According to r2SCAN ΔSCF on r2SCAN+rVV10 geometries, a surface As atom (bonded to 3 In, and to Si of the adsorbate; 0.4 Å below the adsorbate-free surface's top heavy atom) beside the adsorbed product of the step SiH3(NiPr2) → SiH3* + NiPr2* on clean InAs(110) (coverage = 0.64/nm2) (remark: its lab check passed, but had no case like this; its calibration, in a metal, may not carry over; the product may have lower forms) has an As 3d5/2 core ionization energy (relative to the vacuum level of the surface with no adsorbate, calibrated using one experimental peak) of 45.70 eV. At the r2SCAN ΔSCF on r2SCAN+rVV10 geometries level, an As atom (bonded to 3 H, and to In of the surface) of intact adsorbed AsH3 on clean InP(110) (coverage = 0.68/nm2) (remark: its lab check passed, but had no case like this; its calibration, in a metal, may not carry over) shows an As 3d5/2 core ionization energy (relative to the vacuum level of the surface with no adsorbate, calibrated using one experimental peak) of 48.17 eV.